Simulation summary

## cassiterite (SnO2), +3% biaxial strain in the (100) plane, other dimensions held
r2SCAN meta-GGA results
energy difference ΔE with respect to the unstrained lattice: 31.47 meV per atom
average of the two in-plane principal stresses (tension taken as positive): 13.00 GPa